Computed values

the aqueous equilibrium [Pd(H2O)4]²⁺ + C2H7NO ⇌ [Pd(C2H7NO)(H2O)2]²⁺ + 2 H2O, ligand, in any protonation state: ethanolamine by ωB97M-V/SMD//B3LYP-D4 with 12 explicit outer waters (remark: this method missed its lab check; the method's mean absolute error on like measurements is 1.8 log units; a structure keeps a stray imaginary mode) => log10 K_assoc at T = 25 °C 10.8, standard Gibbs free energy of reaction at 25 °C -61.7 kJ/mol
gaseous ZrCl4(AsH3)⁻, doublet, anion of: (arsine)tetrachlorozirconium by ωB97X-D3(BJ) => Hirshfeld partial charge on zirconium 0.28 e, lowest Hirshfeld partial charge on any Cl atom -0.36 e, most positive Hirshfeld charge on a single Cl atom -0.32 e, Hirshfeld charge on the arsine ligand 0.07 e, Zr Hirshfeld spin population 0.76, lowest Hirshfeld spin population among the chlorine atoms 0.03
N2 on clean NiAl(110), molecularly adsorbed at 1.08 per nm² by RPBE (remark: the same calculation in r2SCAN+rVV10 missed its lab check) => energy of adsorption, negative when adsorption is favorable 0.17 eV
the aqueous reaction HBr + Sn(OH)3(OSn(OH)3) → SnBr(OH)3 + Sn(OH)4, undissociated molecules at 1 mol/L in pure water, no explicit solvent by DLPNO-CCSD(T)/CBS//B3LYP-D4 plus ωB97M-V/SMD solvation (remark: checked against only a few measurements) => Gibbs free energy change for the reaction at 25 °C -73.4 kJ/mol
amorphous InGaZnO4 of low density (5.53 g/cm³), Zn atom (bonded to 4 O at 1.89 to 2.40 Å), defect-free, quenched sample 8 by r2SCAN (remark: such values missed their lab check; a learned potential made the glass) => C_Q (e²qQ/h) of ⁶⁷Zn 41.1 MHz, η (EFG) 0.38
gas-phase HfH2F fragmenting into HfHF and atomic hydrogen by B2GP-PLYP-D3(BJ)//ωB97X-D3(BJ) (remark: not checked against measurements; a structure keeps a stray imaginary mode) => D_0 3.20 eV
α-cristobalite SiO2(101) with 4.9 single silanols per nm², O atom (in C3H11HfO3Si; bonded to Si and Hf) of the adsorbed product of the step Hf-O-H* + SiMe3(NMe2) → Hf-O-SiMe3* + HNMe2 (earlier: HfCl4 binds at O-H and loses Cl as HCl, then H2O replaces the grafted group's Cl with OH, releasing HCl (three times)), coverage 0.61 per nm² by r2SCAN ΔSCF on r2SCAN+rVV10 geometries (remark: its lab check passed, but had no case like this; the product may have lower forms) => O 1s binding energy (referenced to the vacuum level of the adsorbate-free surface, calibrated to one measured line) 536.55 eV, O 1s BE shift from the substrate signal -1.42 eV, O 1s CLS in the initial-state approximation, relative to the substrate peak -0.84 eV, O 1s XPS shift due to final-state effects, measured from the substrate's own peak -0.58 eV
gas-phase reaction BCl3(SMe2) → BCl3 + Me2S by a collision-limit estimate on ωB97M(2)//PBE0-D3(BJ) (remark: not checked against measurements; at the collision or kT/h limit) => log10 of an upper bound on the high-pressure rate constant in s⁻¹ at 400 °C 13.1